crystal	symmetry	case	theory	remark	result
CdI2-type vanadium ditelluride	-	-	vdW-DF-C09	-	lowest optical phonon at the zone centre (negative if imaginary) 106.1 cm⁻¹
iridium oxide	-	sheet, +2% biaxial strain in its plane	MACE-MPA-0 (machine-learned potential)	-	lowest optical phonon at the zone centre (negative if imaginary) 372.3 cm⁻¹
CoMo3	Immm	-	SevenNet-l3i5 (machine-learned potential)	not the ground state	lowest optical phonon at the zone centre (negative if imaginary) 70.41 cm⁻¹
cadmium iodide	-	sheet, +4% biaxial strain in its plane	DFT-r2SCAN	-	lowest optical phonon at the zone centre (negative if imaginary) 48.32 cm⁻¹
NiHg4	Im-3m	at 1.5 GPa	DFT-r2SCAN	-	lowest optical phonon at the zone centre (negative if imaginary) 34.34 cm⁻¹
Ni2GeSi	Pmc21	-	SevenNet-0 (machine-learned potential)	-	lowest optical phonon at the zone centre (negative if imaginary) 89.57 cm⁻¹
SnSi3C2Ge2	Pmm2	-	PET-OMAD-S (machine-learned potential)	doubtful: it relaxed to a cell whose proportions differ from the given one's by over 8%	lowest optical phonon at the zone centre (negative if imaginary) 69.42 cm⁻¹
WMoS2Se2	-	sheet, +0.8% uniaxial strain along a shortest lattice vector	Stillinger-Weber (force field)	-	lowest optical phonon at the zone centre (negative if imaginary) 127.0 cm⁻¹
Th3Al2	P4/mbm	+1.5% biaxial strain in the (001) plane	DFT-PBEsol	-	lowest optical phonon at the zone centre (negative if imaginary) 37.08 cm⁻¹
Sn3Si2GeO12	P2	at 2.5 GPa	DFT-r2SCAN	-	lowest optical phonon at the zone centre (negative if imaginary) 59.54 cm⁻¹; mean electronic relative permittivity 3.235; long-wavelength refractive index (mean over directions) 1.799
V2CN	P4/mmm	-	PET-OMat-S (machine-learned potential)	-	lowest optical phonon at the zone centre (negative if imaginary) 102.0 cm⁻¹
CdZnS2	P-4m2	on the lattice of CdZnSe2	PBE+D4+SOC	-	lowest optical phonon at the zone centre (negative if imaginary) 70.14 cm⁻¹